Simulation summary

Q: What does r2SCAN+rVV10 give for a polar Pca2_1 Hf0.5Zr0.5O2(001) slab between the Ta faces of two TaN(111) electrodes shorted together (8 cation planes thick, ordered alloy, rock-salt TaN strained to the film, abrupt single-domain model, polarization relative to cubic fluorite, 1/2 O removed per outermost cation at the top interface, polarized away from the top interface) (remark: not checked against measurements)?
A: The bulk-averaged out-of-plane polar cation–anion offset Δz_bulk is 0.29 angstrom.

Task: estimate the r2SCAN result for an extra Bi atom in amorphous TiN (relaxed from the largest voids, mean over sites) (remark: a learned potential made the glass).
Answer: Bader effective charge of Bi at the easiest hop's saddle, positive for electron loss -0.72 e, volume enclosed by the zero-flux surfaces around Bi at the lowest-barrier hop's saddle point 29.6 Å^3, magnetic moment of Bi at the easiest hop's saddle 0 Bohr magnetons and nearest-neighbor distance of Bi at the saddle point of the lowest-barrier hop 2.61 angstrom

Task: estimate the r2SCAN result for NbC [#225] (under uniaxial tension along [111], all other stress components relaxed) (remark: past the first instability in r2SCAN).
Answer: Cauchy stress at 12.5% tensile strain 50.4 GPa, Cauchy stress at 15% tensile strain 58.2 GPa, Cauchy stress at 17.5% tensile strain 64.9 GPa, Cauchy stress at 20% tensile strain 70.3 GPa, Cauchy stress at 22.5% tensile strain 74.5 GPa and Cauchy stress at 25% tensile strain 77.5 GPa

Q: What does harmonic transition-state theory on RPBE//rev-vdW-DF2 give for the conversion of adsorbed N2H4 to 2 NH2 adsorbates on acac/Ru(10-15) at a surface ligand density of 1.8 nm⁻² (1.69 nm² cell, acac: acetylacetonate)?
A: The log₁₀ of the forward rate constant kf (s⁻¹) at 200 °C is 10.1, the log₁₀ of the forward rate constant kf (s⁻¹) at 300 °C is 10.7, the log₁₀ of the forward rate constant kf (s⁻¹) at 400 °C is 11.1 and the log10 kb (s⁻¹ per site, unit coverages) at 300 °C is -6.0.

Task: estimate the HSE06 result for a Si vacancy near the interface of SiO2 on the polar faces of 4H-SiC (model 3) (5.8 Å into the 4H-SiC from interface 1, the Si face, (0001), of 4H-SiC against SiO2, at a site bonded to 4 C, Fermi level at the VBM of 4H-SiC, against Si) (remark: one site in one model; the defect moves or rebonds away from this site; includes a wider rearrangement of the stack; not checked against measurements).
Answer: ΔEf, charge state +1 5.11 eV

Task: estimate the r2SCAN+rVV10 result for Si_Ga defect in a free-standing GaTe monolayer (remark: a lower bound, as the guest's own compounds aren't counted; not checked against measurements).
Answer: neutral defect formation energy (Ga-rich, Si from diamond-structure Si) 1.94 eV and neutral defect formation energy (Te-rich, Si from diamond-structure Si) 1.22 eV

Q: What does r2SCAN ΔSCF on r2SCAN+rVV10 geometries give for a surface Al atom (bonded to 3 O, and to Cl of the adsorbate; 0.2 Å below the adsorbate-free surface's top heavy atom) beside intact adsorbed SiMe3Cl on bare a-Al2O3 (at a coverage of 0.90/nm²) (remark: its lab check passed, but had no case like this; one small patch, and a learned potential made the glass; its calibration, in a metal, may not carry over; at best metastable, as a reacted form is lower)?
A: The binding energy Eb of the aluminum 2p3/2 level with respect to the vacuum level of the surface without adsorbates (calibrated to one measured line) is 79.61 eV.

Task: estimate the PBE0-D3(BJ) on r2SCAN+rVV10 geometries result for the reaction S-S + HBr → S-Br + H-S of one molecule with one S-S bond in GeS2 with an amorphous structure (bond length 2.06 Å at one typical site, S under attack bonded to 1 S and 1 Ge, leaving S to 1 S and 1 Ge, inclined 102° to the bond) (remark: a learned potential made the glass).
Answer: calculated Γ-point band gap of the cell before the molecule is introduced 2.72 eV, calculated supercell band gap at Γ with the unreacted molecule nearby 2.74 eV and calculated Γ-point electronic gap of the cell in the reaction's final state 2.84 eV

Task: estimate the rev-vdW-DF2 result for the band of the wag of NH2 bonded to Hf and Si (mixed with the twist of NH2 bonded to Hf and Si; the higher in wavenumber of 2 such; one mode per cell) at the reacting site after the step N-HfCl2(NH2)* + NH3 → N-HfCl(NH2)2* + HCl (earlier: HfCl4 binds at N-H and loses Cl as HCl, then NH3 replaces the grafted group's Cl with NH2, releasing HCl) on β-Si3N4(0001) with 6.0 NH2 and 6.0 NH per nm² (1.5 nm² cell) (remark: not checked against measurements; the product may have lower forms).
Answer: infrared intensity per cell for polarization perpendicular to the surface 17 km/mol

Q: What does r2SCAN give for phosphorus at an interstitial site in Ni2Al3 [#164] (P_Al plus the kicked-out Al atom, p_P2 = 1 bar, competing compounds not considered) (remark: not checked against measurements)?
A: The log10 of the equilibrium concentration of dissolved P in atoms per host atom at 100 °C is -4.3, the log10 of the equilibrium concentration of dissolved P in atoms per host atom at 400 °C is -4.4 and the log10 of the equilibrium concentration of dissolved P in atoms per host atom at 800 °C is -4.3.

Task: estimate the rev-vdW-DF2//r2SCAN+rVV10 result for the reaction 1/2 F2(g) → F(surface) on initially bare 4H-SiC(11-20) slab + 3.7 F nm⁻² (surface area of 1.07 nm² per cell) (remark: r2SCAN+rVV10 missed its lab check on metals).
Answer: avg. reaction energy, zero to current coverage -4.39 eV and mean differential reaction energy over the coverage step from 1.9 per nm² to this coverage -4.38 eV

Q: What does r2SCAN give for the C-C pair (C off-centre on a vacant Ni site) in NiSi [Pnma] (MnP type structure, 96-site supercell) (remark: not checked against measurements; may include binding to the vacancy beside C; the two sharing one site, which wasn't tried, may be lower; the interaction reaches far, so further shells and periodic images may matter)?
A: The binding energy (most stable structure identified, positive for attraction and negative for repulsion) is 1.269 eV.